According to DFT-r2SCAN, Nb₁₀AgAu (No. 12) has a mean distance from Ag to its 14 nearest neighbours of 3.043 Å and a mean distance from Au to its 14 nearest neighbours of 3.045 Å.

At the DFT-r2SCAN level, Sc4AgAuHgAl (C2/m) shows a mean distance from Ag to its 14 nearest neighbours of 3.164 Å and a mean distance from Au to its 14 nearest neighbours of 3.179 Å.

At the DFT-r2SCAN level, Ta₈AgAu₃ (No. 1) shows a mean distance from Ag to its 14 nearest neighbours of 3.056 Å.

At the DFT-r2SCAN level, MgAgLa4HgSn (Pmmm) shows a mean distance from Ag to its 14 nearest neighbours of 3.609 Å.